formula; space group; case; expt.; functional; remark; result
WMoSe4; -; ultrathin sheet, biaxially strained in plane by +3%; -; Stillinger-Weber (force field); -; "E_strain 24.43 meV per atom; avg. in-plane σ2D (tension > 0) 3.867 N/m"
orthorhombic FeCo7; #35; -; -; MACE-MPA-0 (machine-learned potential); without LO-TO splitting; highest Γ-point phonon frequency 233 1/cm
orthorhombic Fe3Ag3Ga2; #47; [010], [001] shear strain component = +3.38%; -; PET-OMat-S (machine-learned potential); -; "E_strain 2.798 meV per atom; τ_shear 1.762 GPa"
face-centered cubic Pd; -; -; C44 = 71.7 GPa (fcc, 298 K), Poisson's ratio = 0.39 (296 K, annealed), longitudinal speed of sound = 4540 m/s (fcc, 293 K), transverse speed of sound = 1900 m/s (fcc), Debye temperature = 283 K (calorimetric, low-temperature specific heat); AM05; -; "stiffness matrix element C44 82.00 GPa; Poisson's ratio (Voigt–Reuss–Hill average) 0.374; polycrystalline longitudinal sound velocity 4.804 km s⁻¹; aggregate shear-wave velocity VS 2.158 km s⁻¹; Debye temperature ΘD from the average sound velocity 296.7 K"